First-principles data

r²SCAN predicts that orthorhombic Sr₂Ir₃As₄ (Fmmm) has a reflectivity at 450 nm of 47 %, a reflectivity at 550 nm of 43 %, a reflectivity at 633 nm of 43 % and a reflectivity at 650 nm of 42 %.
r²SCAN gives rhombohedral Zr₂NiAl₃ (R-3m) a reflectivity at 450 nm of 49 %, a reflectivity at 550 nm of 48 %, a reflectivity at 633 nm of 52 % and a reflectivity at 650 nm of 53 %.
r²SCAN predicts that tetragonal YNiAl₆ (P4/mmm) has a reflectivity at 450 nm of 58 %, a reflectivity at 550 nm of 57 %, a reflectivity at 633 nm of 57 % and a reflectivity at 650 nm of 58 %.
r²SCAN predicts that Fe4Zn (Fmmm) has a reflectivity at 450 nm of 50 %, a reflectivity at 550 nm of 54 %, a reflectivity at 633 nm of 59 % and a reflectivity at 650 nm of 59 %.
r²SCAN predicts that YNiGa (Pnma) has a reflectivity at 450 nm of 45 %, a reflectivity at 550 nm of 52 %, a reflectivity at 633 nm of 57 % and a reflectivity at 650 nm of 57 %.
r²SCAN gives rhombohedral Sr₂ZnSbO₆ (R-3) a reflectivity at 450 nm of 5 %, a reflectivity at 550 nm of 3 %, a reflectivity at 633 nm of 10 % and a reflectivity at 650 nm of 10 %.
r²SCAN predicts that tetragonal TaPd₅Al (P4/mmm) has a reflectivity at 450 nm of 65 %, a reflectivity at 550 nm of 61 %, a reflectivity at 633 nm of 56 % and a reflectivity at 650 nm of 55 %.
r2SCAN+rVV10 predicts that hexagonal Ho₆FeSb₂ (P-62m) has a reflectivity at 450 nm of 36 %, a reflectivity at 550 nm of 40 %, a reflectivity at 633 nm of 44 % and a reflectivity at 650 nm of 44 %.